Simulation summary

wurtzite GaN (space group P63mc), Li on Ga's site next to S on N's site, charge +1, spin 1, about Cs symmetry, nucleus: Ga with 4 N at 1.94 to 1.95 Å, 3.53 Å from the atom with the most spin, mean of 2 alike; DFT-HSE06 (remark: the isotropic part lacks core polarization); ⁶⁹Ga principal hyperfine coupling constant (smallest in magnitude): -4.69 MHz; middle principal value of A(⁶⁹Ga) by magnitude: -5.40 MHz; largest-magnitude principal value of the ⁶⁹Ga hyperfine tensor: -5.54 MHz